Calculations on a surface Ir atom (bonded to 9 Ir, and to C and Mo of the adsorbate; 0.2 Å above the adsorbate-free surface's top heavy atom) beside reacted Mo(CO)6 (split into C4MoO4 (on Ir) and 2 × CO (on Ir)) on bare Ir(111) (coverage 0.98 per nm²) with RPBE ΔSCF on r²SCAN+rVV10 geometries (remark: its lab check passed, but had no case like this; other products may be lower) yield an Ir 4f7/2 core-level binding energy relative to EF (calibrated against one experimental peak) of 60.64 eV and a XPS chemical shift of Ir 4f7/2 from the substrate component of -0.16 eV.